PBE0-D3(BJ)/SMD//B3LYP-D4 gives the aqueous reaction HF + GeH(OH)2(SiH3) → GeHF(OH)2 + SiH4 (undissociated molecules at 1 mol/L in pure water, no explicit solvent) (remark: checked against only a few measurements; the continuum hydrates HF too weakly) a Gibbs energy of reaction at 25 °C of -55.2 kJ/mol.
DLPNO-CCSD(T)/CBS//B3LYP-D4 plus ωB97M-V/SMD solvation gives H<sub>2</sub>O<sub>2</sub> + SiF(OH)<sub>2</sub>(SiH<sub>3</sub>) → H<sub>2</sub>O + SiF(OH)<sub>2</sub>(OSiH<sub>3</sub>) (in water) (undissociated molecules at 1 mol/L in pure water, no explicit solvent) (remark: checked against only a few measurements) a Gibbs energy of reaction at 25 °C of -556.0 kJ/mol.
PBE0-D3(BJ)/SMD//B3LYP-D4 predicts that the aqueous reaction H3PO4 + Si(OSiH3)4 → Si(OSiH3)3(OP(O)(OH)2) + SiH3(OH) (undissociated molecules at 1 mol/L in pure water, no explicit solvent) (remark: checked against only a few measurements) has a Gibbs energy of reaction at 25 °C of 15.1 kJ/mol.
LC-ωPBE-D3(BJ)/SMD//B3LYP-D4 gives H<sub>2</sub>O + GeH(GeH<sub>3</sub>)<sub>2</sub>(SiH<sub>3</sub>) → H<sub>2</sub> + Ge(OH)(GeH<sub>3</sub>)<sub>2</sub>(SiH<sub>3</sub>) (in water) (undissociated molecules at 1 mol/L in pure water, no explicit solvent) (remark: checked against only a few measurements) a Gibbs energy of reaction at 25 °C of 16.3 kJ/mol.